{"formula": "homogeneous gas reaction AlH(CH₃)₂ + F → Al(CH₃)₂ + HF (abstraction by F)", "xc": "ωB97M-V on a saddle from the learned potential OrbMol-v2", "remark": "not checked against measurements; DFT didn't confirm this saddle", "electronic energy of the doublet transition state relative to the separated reactants [kJ mol⁻¹]": -221.1}
{"formula": "Ta(CH₃)₂Br₃ + Al(CH₃)₃ → Ta(CH₃)₃Br₂ + Al(CH₃)₂Br (gas-phase ligand exchange)", "xc": "PW6B95-D3(BJ) on a saddle from the learned potential OrbMol-v2", "remark": "not checked against measurements; DFT didn't confirm this saddle", "relative electronic energy of the singlet TS for step 2 of 2 (separated reactants taken as zero) [kJ mol⁻¹]": -50.8}
{"formula": "WO(CH₃)Cl₃ + Al(CH₃)₃ → WO(CH₃)₂Cl₂ + Al(CH₃)₂Cl (gas-phase ligand exchange)", "xc": "PBE0-D3(BJ) on a saddle from the learned potential OrbMol-v2", "remark": "not checked against measurements; DFT didn't confirm this saddle", "relative electronic energy of the singlet TS for step 1 of 2 (separated reactants taken as zero) [kJ mol⁻¹]": -34.9}
{"formula": "gas-phase abstraction Pt(CH3)3Cp + Cl → Pt(CH2)(CH3)2Cp + HCl", "xc": "PW6B95-D3(BJ) on a saddle from the learned potential OrbMol-v2", "remark": "not checked against measurements; DFT didn't confirm this saddle", "electronic energy of the doublet transition state relative to the separated reactants [kJ mol⁻¹]": -43.9}
{"formula": "gas-phase protolysis Ni(EtCp)2 + HCl → Ni(EtCp)Cl + EtCpH", "case": "EtCpH: 1-ethylcyclopentadiene", "xc": "PBE0-D3(BJ) on a saddle from the learned potential OrbMol-v2", "remark": "not checked against measurements; DFT didn't confirm this saddle", "electronic energy of the transition state with respect to the separated reactants, triplet pathway [kJ mol⁻¹]": 28.5}
{"formula": "the gas-phase insertion TiI4 + SiHCl → Ti(SiHClI)I3", "xc": "ωB97M-V on a saddle from the learned potential OrbMol-v2", "remark": "not checked against measurements; DFT didn't confirm this saddle", "relative electronic energy of the singlet TS for step 2 of 2 (separated reactants taken as zero) [kJ mol⁻¹]": -133.0}
{"formula": "formation of NiHBrCl₂ from NiCl₂ and HBr by gas-phase oxidative addition", "xc": "PW6B95-D3(BJ) on a saddle from the learned potential OrbMol-v2", "remark": "not checked against measurements; DFT didn't confirm this saddle", "electronic energy of the transition state with respect to the separated reactants, triplet pathway [kJ mol⁻¹]": 219.0}
{"formula": "formation of Co(NH₂)₂Cl₂ from CoCl₂ and N₂H₄ by gas-phase oxidative addition", "xc": "r2SCAN-D4 on a saddle from the learned potential OrbMol-v2", "remark": "not checked against measurements; DFT didn't confirm this saddle", "transition-state electronic energy relative to the separated reactants (quartet path, step 2 of 2) [kJ/mol]": -7.0, "transition-state electronic energy relative to the separated reactants (sextet path) [kJ/mol]": 290.4}
{"formula": "bimolecular gas-phase O-transfer step from MoBr₄ + N₂O to MoOBr₄ + N₂", "xc": "ωB97M-V on a saddle from the learned potential OrbMol-v2", "remark": "not checked against measurements; DFT didn't confirm this saddle; a far lower saddle may exist", "electronic energy of the transition state with respect to the separated reactants, triplet pathway [kJ mol⁻¹]": 148.0}
{"formula": "gas-phase oxidative addition TaHCp2 + CH4 → TaH2(CH3)Cp2", "xc": "r2SCAN-D4 on a saddle from the learned potential OrbMol-v2", "remark": "not checked against measurements; DFT didn't confirm this saddle; strong spin-orbit coupling is left out", "electronic energy of the transition state with respect to the separated reactants, triplet pathway [kJ mol⁻¹]": 304.3}
{"formula": "the gas-phase protolysis RuH2Cl2 + H2 → RuH3Cl + HCl", "xc": "r2SCAN-D4 on a saddle from the learned potential OrbMol-v2", "remark": "not checked against measurements; DFT didn't confirm this saddle", "electronic energy of the transition state with respect to the separated reactants, triplet pathway [kJ mol⁻¹]": 181.9}